Relaxed structures from a DFT study of H at the Σ9 (114)[1-10] symmetric tilt grain boundary in fcc Rh

They can include metastable forms and reference structures, such as a clean host or a free molecule. Learned potentials proposed many of the starting structures, and made any amorphous part.

A bicrystal and its third vector (HRh216), relaxed in r2SCAN:
217
Lattice="10.7498 0 0 5.3749 11.4019 0.0012 0 0.0025 24.5155" pbc="T T T"
Rh 3.359 2.844 0.064
Rh 6.047 2.844 0.064
Rh 8.734 2.844 0.064
Rh 11.422 2.844 0.064
Rh 6.047 10.68 0.657
Rh 8.734 10.679 0.657
Rh 11.422 10.679 0.656
Rh 14.109 10.679 0.657
Rh 3.359 6.329 1.082
Rh 6.047 6.329 1.082
Rh 8.734 6.329 1.082
Rh 11.422 6.329 1.081
Rh 2.016 1.375 1.725
Rh 4.703 1.375 1.724
Rh 7.39 1.375 1.724
Rh 10.078 1.375 1.725
Rh 2.014 4.125 2.223
Rh 4.702 4.124 2.225
Rh 7.39 4.124 2.225
Rh 10.077 4.125 2.224
Rh 6.046 8.624 2.241
Rh 8.733 8.624 2.241
Rh 11.421 8.623 2.241
Rh 14.108 8.624 2.241
Rh 6.047 11.063 3.194
Rh 8.736 11.062 3.194
Rh 11.422 11.062 3.194
Rh 14.108 11.062 3.194
Rh 4.703 6.621 3.375
Rh 7.39 6.621 3.375
Rh 10.078 6.62 3.375
Rh 12.765 6.62 3.375
Rh 3.36 2.267 3.842
Rh 6.047 2.266 3.844
Rh 8.734 2.267 3.842
Rh 11.422 2.269 3.84
Rh 4.703 9.166 4.443
Rh 7.39 9.165 4.443
Rh 10.078 9.165 4.444
Rh 12.765 9.165 4.444
Rh 3.359 4.727 4.655
Rh 6.046 4.726 4.655
Rh 8.733 4.727 4.654
Rh 11.421 4.727 4.655
Rh 2.017 0.378 5.324
Rh 4.704 0.377 5.327
Rh 7.39 0.377 5.327
Rh 10.077 0.378 5.324
Rh 6.047 7.225 5.629
Rh 8.734 7.225 5.629
Rh 11.422 7.226 5.629
Rh 14.109 7.225 5.629
Rh 2.018 2.85 6.124
Rh 4.704 2.849 6.124
Rh 7.39 2.849 6.124
Rh 10.076 2.85 6.124
Rh 6.047 9.874 6.624
Rh 8.735 9.876 6.627
Rh 11.422 9.878 6.629
Rh 14.108 9.876 6.627
Rh 4.704 5.322 6.927
Rh 7.39 5.322 6.927
Rh 10.077 5.324 6.928
Rh 12.766 5.324 6.928
Rh 0.672 0.964 7.582
Rh 3.36 0.972 7.597
Rh 6.047 0.972 7.6
Rh 8.735 0.972 7.597
Rh 4.703 7.937 7.812
Rh 7.391 7.937 7.812
Rh 10.078 7.939 7.813
Rh 12.766 7.939 7.813
Rh 3.372 3.434 8.403
Rh 6.047 3.433 8.41
Rh 8.723 3.434 8.404
Rh 11.422 3.45 8.38
Rh 7.39 10.473 8.879
Rh 10.078 10.483 8.885
Rh 12.765 10.483 8.884
Rh 15.453 10.473 8.879
Rh 3.36 6.04 9.06
Rh 6.047 6.04 9.06
Rh 8.733 6.04 9.06
Rh 11.421 6.048 9.062
Rh 2.059 1.527 10.027
Rh 10.037 1.527 10.028
Rh 4.712 1.582 10.036
Rh 7.384 1.581 10.036
Rh 6.048 8.473 10.017
Rh 8.736 8.477 10.017
Rh 11.422 8.481 10.018
Rh 14.109 8.476 10.017
H 11.422 2.698 10.233
Rh 4.705 4.326 10.529
Rh 7.39 4.326 10.529
Rh 10.064 4.343 10.54
Rh 12.78 4.343 10.54
Rh 6.047 10.761 11.186
Rh 8.735 10.766 11.185
Rh 11.422 10.774 11.18
Rh 14.109 10.766 11.185
Rh 3.36 6.425 11.602
Rh 6.046 6.422 11.6
Rh 8.733 6.425 11.602
Rh 11.421 6.43 11.603
Rh 3.37 2.869 12.209
Rh 6.046 2.865 12.199
Rh 8.723 2.869 12.209
Rh 11.421 2.885 12.239
Rh 4.703 8.561 12.324
Rh 7.389 8.561 12.324
Rh 10.076 8.563 12.324
Rh 12.765 8.563 12.324
Rh 2.016 0.729 12.918
Rh 4.703 0.726 12.916
Rh 7.389 0.726 12.916
Rh 10.076 0.729 12.918
Rh 4.704 5.082 13.346
Rh 7.389 5.082 13.346
Rh 10.076 5.089 13.352
Rh 12.767 5.089 13.352
Rh 6.046 10.033 13.988
Rh 8.732 10.032 13.986
Rh 11.421 10.032 13.985
Rh 14.109 10.032 13.986
Rh 2.02 2.786 14.51
Rh 4.705 2.784 14.505
Rh 7.389 2.784 14.505
Rh 10.074 2.786 14.51
Rh 6.047 7.284 14.486
Rh 8.734 7.285 14.488
Rh 11.422 7.284 14.488
Rh 14.11 7.285 14.489
Rh 2.016 0.347 15.457
Rh 4.703 0.345 15.456
Rh 7.39 0.345 15.456
Rh 10.078 0.347 15.457
Rh 3.361 4.789 15.641
Rh 6.047 4.789 15.64
Rh 8.733 4.789 15.641
Rh 11.422 4.788 15.641
Rh 4.704 9.142 16.106
Rh 7.391 9.142 16.106
Rh 10.078 9.141 16.105
Rh 12.766 9.141 16.105
Rh 3.361 2.242 16.708
Rh 6.047 2.243 16.707
Rh 8.733 2.242 16.708
Rh 11.421 2.242 16.709
Rh 4.702 6.682 16.919
Rh 7.389 6.682 16.919
Rh 10.077 6.682 16.92
Rh 12.764 6.682 16.92
Rh 6.046 11.03 17.589
Rh 8.734 11.03 17.589
Rh 11.421 11.029 17.588
Rh 14.108 11.03 17.589
Rh 2.016 4.183 17.893
Rh 4.704 4.183 17.893
Rh 7.39 4.183 17.893
Rh 10.078 4.183 17.893
Rh 6.046 8.559 18.39
Rh 8.734 8.558 18.39
Rh 11.421 8.558 18.389
Rh 14.109 8.558 18.39
Rh 2.015 1.53 18.89
Rh 4.703 1.529 18.891
Rh 7.389 1.529 18.891
Rh 10.077 1.529 18.89
Rh 3.359 6.086 19.191
Rh 6.047 6.086 19.191
Rh 8.734 6.086 19.191
Rh 11.422 6.086 19.191
Rh 7.391 10.434 19.861
Rh 10.078 10.434 19.861
Rh 12.766 10.434 19.861
Rh 15.453 10.434 19.861
Rh 3.359 3.469 20.074
Rh 6.046 3.469 20.075
Rh 8.733 3.469 20.074
Rh 11.421 3.469 20.074
Rh 4.702 7.975 20.672
Rh 7.389 7.975 20.672
Rh 10.077 7.975 20.672
Rh 12.764 7.975 20.672
Rh 0.671 0.925 21.143
Rh 3.359 0.925 21.144
Rh 6.046 0.924 21.144
Rh 8.734 0.924 21.144
Rh 4.702 5.367 21.322
Rh 7.39 5.367 21.322
Rh 10.077 5.367 21.322
Rh 12.765 5.367 21.322
Rh 2.015 2.929 22.277
Rh 4.702 2.929 22.277
Rh 7.39 2.929 22.277
Rh 10.077 2.929 22.277
Rh 6.046 9.831 22.293
Rh 8.733 9.831 22.294
Rh 11.42 9.831 22.293
Rh 14.108 9.831 22.294
Rh 3.359 7.083 22.79
Rh 6.047 7.083 22.79
Rh 8.734 7.083 22.79
Rh 11.422 7.082 22.79
Rh 2.016 0.635 23.437
Rh 4.703 0.635 23.437
Rh 7.39 0.635 23.437
Rh 10.078 0.635 23.437
Rh 4.703 4.986 23.859
Rh 7.39 4.986 23.859
Rh 10.078 4.986 23.859
Rh 12.766 4.986 23.859
Rh 4.703 8.548 24.454
Rh 7.39 8.548 24.454
Rh 10.078 8.547 24.454
Rh 12.765 8.547 24.454

A bicrystal and its third vector (HRh54), relaxed in r2SCAN:
55
Lattice="2.6874 0 0 0 11.4019 0.0057 0.0004 0.0122 24.5672" pbc="T T T"
Rh 0.672 2.852 0.062
Rh 0.673 10.68 0.65
Rh 0.673 6.326 1.085
Rh 2.016 1.373 1.714
Rh 2.016 4.125 2.222
Rh 0.672 8.625 2.239
Rh 0.672 11.064 3.189
Rh 2.016 6.624 3.378
Rh 0.673 2.264 3.835
Rh 2.016 9.167 4.441
Rh 0.673 4.726 4.651
Rh 2.016 0.368 5.323
Rh 0.673 7.227 5.632
Rh 2.016 2.844 6.114
Rh 0.673 9.864 6.629
Rh 2.016 5.326 6.925
Rh 0.672 0.953 7.581
Rh 2.016 7.932 7.823
Rh 0.673 3.448 8.363
Rh 2.016 10.459 8.888
Rh 0.673 6.039 9.07
Rh 2.015 1.488 10.042
Rh 0.672 8.467 10.034
H 0.669 2.728 10.249
Rh 2.017 4.346 10.557
Rh 0.673 10.751 11.216
Rh 0.673 6.425 11.622
Rh 0.673 2.91 12.299
Rh 2.016 8.563 12.353
Rh 2.017 0.74 12.948
Rh 2.017 5.131 13.408
Rh 0.673 10.046 14.018
Rh 0.673 7.308 14.534
Rh 2.017 2.806 14.561
Rh 2.016 0.363 15.494
Rh 0.673 4.808 15.694
Rh 2.017 9.165 16.147
Rh 0.673 2.257 16.756
Rh 2.017 6.705 16.966
Rh 0.673 11.055 17.632
Rh 2.017 4.2 17.942
Rh 0.673 8.582 18.433
Rh 2.016 1.552 18.941
Rh 0.673 6.106 19.235
Rh 2.016 10.457 19.906
Rh 0.673 3.493 20.124
Rh 2.017 7.998 20.712
Rh 0.673 0.947 21.193
Rh 2.017 5.392 21.367
Rh 2.016 2.954 22.326
Rh 0.674 9.854 22.343
Rh 0.673 7.11 22.833
Rh 2.017 0.658 23.485
Rh 2.017 5.015 23.904
Rh 2.017 8.567 24.504
